r2SCAN on r2SCAN+rVV10 geometries run on amorphous Zr2Al2O7, reaction Al-O + HCl → Al-Cl + H-O of one molecule with one Al-O bond, at one 1.85 Å bond picked for a low transition state, with the attacked Al bonded to 5 O, and the leaving O to 1 Al and 3 Zr at angles of 91°, 101° and 110° to the bond (remark: the same calculation in r2SCAN+rVV10 missed its lab check on reaction energies; a learned potential made the glass; other bonds change too; the search is unsure in glasses with a metal; the molecule falls apart with no barrier; the attacked bond doesn't fully break) finished: E(product) − E(empty glass) − E(free molecule) = 0.73 eV
r2SCAN+rVV10//rev-vdW-DF2 run on reaction Cu(acac)2* → Cu(acac)* + acac* on Al-terminated θ-CuAl2(001), acac: acetylacetonate (remark: this method puts whole depositions too far uphill; the surface itself rearranges) finished: ΔE of reaction with adsorbates at infinite separation = -1.41 eV
RPBE//rev-vdW-DF2 run on CF3C(O)2CHC(CF3)O(ads) → CF3C(O)2CC(CF3)O(ads) + H(ads) on the Ir(100) surface (remark: not checked against measurements) finished: ΔE of reaction with adsorbates at infinite separation = -0.17 eV
optB88-vdW//rev-vdW-DF2 run on reaction MoH2Cp2* → MoHCp2* + H* on Mo(111) (remark: this method puts whole depositions too far uphill; an adsorbate's ring lies on the surface, and has nearly left its metal) finished: ΔE of reaction with adsorbates at infinite separation = -0.10 eV
RPBE//rev-vdW-DF2 run on reaction Si2H6* → 2 SiH3* on Rh(111) precovered with 1.3 hfac per nm², 1.57 nm² cell, hfac: hexafluoroacetylacetonate (remark: not checked against measurements; it may split as it lands) finished: ΔE of reaction with adsorbates at infinite separation = -3.47 eV
optB88-vdW//rev-vdW-DF2 run on reaction HfCp2* → Hf(Cp)* + (Cp)* on Si-terminated HfSi(210) (axes b < c < a) (remark: this method puts whole depositions too far uphill) finished: ΔE of reaction with adsorbates at infinite separation = -0.29 eV
rev-vdW-DF2 run on the reaction Hf(NH2)F* → Hf(NH)F* + H* on Hf/N-terminated HfN(100) (remark: this method puts whole depositions too far uphill) finished: ΔE of reaction with adsorbates at infinite separation = -0.28 eV
r2SCAN+rVV10 run on (001)-(2×1) surface of Ge, clean away from the reaction site, reaction SbH* → Sb* + H* (decomposition of an adsorbed fragment; the group's H moves to a surface Ge atom that is two bonds from its site) bridging the two atoms of one dimer (Ge and Ge), 2.56 nm² slab cell (remark: not checked against measurements) finished: reaction energy (ΔE_rxn) = 0.06 eV